{"compound": "sublimation 1/2 In2(dmap)2(Me)4(s) → InC7H18NO(g)", "system": "molecular crystal, P21/c, Z = 4 (primitive cell), ordered model of the disordered structure", "method": "r2SCAN+rVV10//rev-vdW-DF2", "remark": "the same calculation in rev-vdW-DF2 missed its lab check on differences between like compounds", "sublimation energy at 0 K without ZPE [kJ/mol]": 143.4, "sublimation enthalpy at 298 K, estimated as the static lattice energy magnitude minus 2RT [kJ/mol]": 138.5}
{"compound": "low-density amorphous InGaZnO4 (4.75 g/cm³)", "system": "Ga atom (bonded to 4 O; 3.30 Å from the defect) at an O vacancy holding one H (charge -1; as H on metal; the missing O was bonded to 2 In and 1 Zn; nearest metals Zn at 1.8 Å, In at 2.3 Å, In at 2.3 Å, Ga at 3.2 Å and Ga at 3.7 Å)", "method": "LAK on r2SCAN geometries", "remark": "such values missed their lab check; a learned potential made the glass; metals trap two of the electrons, and in HSE06 such forms are almost never as stable as charge +1", "gallium-71 quadrupolar coupling C_Q [MHz]": 26.6}
{"compound": "gas-phase DEA reaction HOCO + e⁻ → CO2 + H⁻", "system": "parent molecule: hydroxyformyl radical", "method": "B2GP-PLYP-D3(BJ)//ωB97X-D3(BJ)", "remark": "not checked against measurements", "thermochemical threshold at 0 K [eV]": -0.65}
{"compound": "La+Nb co-substituted ZrO2 with the tetragonal P42/nmc structure (cation-site fractions: 3.12% La, 3.12% Nb)", "system": "fully relaxed, single Zr30LaNbO64 SQS", "method": "HSE06 on r2SCAN+rVV10 geometries", "remark": "the same calculation in r2SCAN+rVV10 missed its lab check", "relative energy with respect to the ferroelectric Pca2_1 phase [meV per formula unit]": 23.3}
{"compound": "bare Ru(0001) surface", "system": "reaction HexSH → C6H13S* + H* (by C-H scission; HexSH = hexanethiol), slab cell with a surface area of 1.01 nm²", "method": "RPBE//r2SCAN+rVV10", "remark": "not checked against measurements", "annealed-surface reaction energy, separated reactants to adsorbed products [eV]": -0.20}
{"compound": "gaseous acetonitrile (MeCN)", "system": "N atom (bonded to C), isolated molecule", "method": "r2SCAN+rVV10", "interatomic distance between bonded N and C atoms [Å]": 1.15}
{"compound": "a regular O atom near the interface of amorphous Al2O3 on amorphous InGaZnO4", "system": "5.1 Å into the amorphous Al2O3 from interface 1, total charge +1, reaction: O-H → H on another O, sought towards the channel's middle", "method": "DFT-r2SCAN", "remark": "one path at one site in one model; only H's modes are counted; not checked against measurements", "ZPE correction to the forward barrier (H) [eV]": -0.126, "forward-barrier shift from zero-point motion with deuterium [eV]": -0.089, "change in reverse barrier height due to zero-point energy, H case [eV]": -0.112, "change in reverse barrier height due to zero-point energy, D case [eV]": -0.079, "zero-point vibrational energy (ZPVE) correction to the energy of reaction, with H [eV]": -0.013, "zero-point energy contribution to ΔE of reaction, with deuterium [eV]": -0.010}
{"compound": "lone Cu adatom on Mo(110) with 0.5 ML of O preadsorbed at threefold hollows in a (2×1) pattern", "method": "transition-state theory on rev-vdW-DF2 with r2SCAN+rVV10's prefactor", "remark": "the same calculation in r2SCAN+rVV10 missed its lab check on barriers", "jump rate per path along the easiest diffusion direction at 25 °C [s⁻¹]": 1.5e+07, "jump rate per path along the easiest diffusion direction at 100 °C [s⁻¹]": 1.6e+08, "jump rate per path along the easiest diffusion direction at 250 °C [s⁻¹]": 2.4e+09, "jump rate per path along the easiest diffusion direction at 400 °C [s⁻¹]": 1.1e+10}
{"compound": "a-Al2O3 surface, no adsorbates", "system": "reaction Al* + 3 HCl(g) + CO(g) → Al vacancy holding 3 H + AlCl3(CO)(g) at a top Al atom (originally bonded to 3 O), A = 1.11 nm² per surface cell", "method": "RPBE//r2SCAN+rVV10", "remark": "not checked against measurements; one patch of a glass that a learned potential made", "ΔE_rxn per atom removed (overall reaction) [eV]": -2.20}
{"compound": "adsorbate-free (111) surface of CoSi2 with Si/Co/Si as its top three atomic layers", "system": "C atom (in C8H21N2Si; bonded to N and 3 C; C-N 1.48 Å, C-C 1.52 to 1.53 Å) of reacted SiH2(NHtBu)2 (split into C8H21N2Si (on Co and Si) and H (on Co and Si)), θ = 0.91 nm⁻²", "method": "r2SCAN on r2SCAN+rVV10 geometries", "remark": "other products may be lower; the hole is probably overscreened in this small cell; a charge-transfer final state, so the main line may lie higher", "Bader charge on C in the core-hole state, including the charge of the hole [e]": -0.68, "number of electrons gained by the adsorbate on core-hole formation from Bader analysis, which overestimates the charge transfer": 0.46}
{"compound": "CO on the Si-terminated C49-TiSi2(021) surface (a < c < b)", "method": "r2SCAN+rVV10//rev-vdW-DF2", "remark": "the same calculation in rev-vdW-DF2 missed its lab check on binding energies", "Gibbs free energy change on adsorption (harmonic) at 200 °C and 10 Pa [eV]": 0.01, "Gibbs free energy change on adsorption (harmonic) at 300 °C and 10 Pa [eV]": 0.24, "Gibbs free energy change on adsorption (harmonic) at 400 °C and 10 Pa [eV]": 0.47}
{"compound": "gaseous YCl2(NHMe)", "system": "name: dichloro(methylamido)yttrium", "method": "ωB97M-V//ωB97X-D3(BJ)", "N 2p character of the vertically ionized orbital [%]": 75, "H 1s character of the vertically ionized orbital [%]": 10, "Y 4d character of the vertically ionized orbital [%]": 8, "root-mean-square radius of the orbital emptied on vertical ionisation [Å]": 1.4}